compound	symmetry	case	theory	result
Cu2InAlO4	P-3m1	on the lattice of Cu2GaAlO4	PBE+U	mean electron mass 0.43 m_e
MnFe2Pt4Ni5	Pmmm	-	GGA-PBEsol	longest distance from Mn to its first shell of neighbours 2.602 Å
Hf3S3Te2Se	P31m	+2% uniaxial strain along [11-20]	PBE+D3(BJ)	lattice constant a 6.448 Å; lattice constant c 6.157 Å; density 7.152 g/cm³; mean distance to the nearest neighbour 2.623 Å; shortest distance from S to its first shell of neighbours 2.531 Å; longest distance from S to its first shell of neighbours 2.555 Å
Na3AsSe4	P-421c	-	PET-OMat-S (machine-learned potential)	elastic constant C44 8.70 GPa
RbLiClBr	R3m	-	SevenNet-l3i5+D3(BJ) (machine-learned potential)	bulk modulus 22 GPa
GeY2S4	I-4m2, tetragonal	under uniaxial strain of +2.25% in the [001] direction	GGA-PBE	lattice constant a 5.488 Å; lattice constant c 11.24 Å; density 3.713 g/cm³; mean distance to the nearest neighbour 2.737 Å; shortest distance from S to its first shell of neighbours 2.729 Å; longest distance from S to its first shell of neighbours 2.880 Å
zinc-blende MgSe	F-43m	-	GGA-PBE	shear modulus (Hill average) 16.23 GPa; Young's modulus (Hill average) 43.48 GPa; elastic constant C11 57.57 GPa; elastic constant C12 39.01 GPa; elastic constant C44 23.59 GPa
InN	-	under uniaxial strain of -1.5% in the [0001] direction	vdW-DF-cx	energy relative to the unstrained cell 1.634 meV/atom; uniaxial stress, positive in tension -2.125 GPa